First-principles data

crystal; space group; system; theory; remark; result
ScY; P-6m2; (0001) biaxial strain, ε = +1.2%; PBEsol+SOC; -; density of states within about 0.2 eV of the Fermi energy 1.933 states/eV per atom
SiZrCN; P4/mmm; -; AM05; -; "density of states within about 0.2 eV of the Fermi energy 0.165 states/eV per atom; ⟨v_F⟩ 10.76 10⁵ m/s"
NaSnO3; P4mm; -; PBE; doubtful: the average over energy may be far from the value at the Fermi level itself, and can even change the other way; density of states within about 0.2 eV of the Fermi energy 1.015 states/eV per atom
WReS3Te; P3m1; -; vdW-DF-cx; -; "density of states within about 0.2 eV of the Fermi energy 0.441 states/eV per atom; maximum local spin moment 0.000 μB"
Zn4ReGa; F-43m; -; PBEsol; -; density of states within about 0.2 eV of the Fermi energy 0.628 states/eV per atom
Sn2Zn3Ag3; Pm; -; PBEsol; -; density of states within about 0.2 eV of the Fermi energy 0.292 states/eV per atom
PtIr; Cmmm; -; r2SCAN+rVV10; -; "density of states within about 0.2 eV of the Fermi energy 1.130 states/eV per atom; ⟨v_F⟩ 5.814 10⁵ m/s"
Zr2CSe MAX phase; -; -; TPSS; -; density of states within about 0.2 eV of the Fermi energy 0.199 states/eV per atom
PtRu4; I4/mmm; -; PBEsol; -; density of states within about 0.2 eV of the Fermi energy 0.965 states/eV per atom
NbSSe; -; two-dimensional crystal, both in-plane lattice constants changed by +1%; PW91; -; "density of states within about 0.2 eV of the Fermi energy 0.976 states/eV per atom; elastic strain energy 2.636 meV per atom; average in-plane stress σ_2D (+ tensile, − compressive) 1.232 N/m"
Sn4Pt; Ccce; (001) biaxial strain, ε = -3.6%; PBE; -; density of states within about 0.2 eV of the Fermi energy 0.289 states/eV per atom
ordered AuCl0.75Br0.25; P4/mmm; -; PBE; doubtful; density of states within about 0.2 eV of the Fermi energy 0.216 states/eV per atom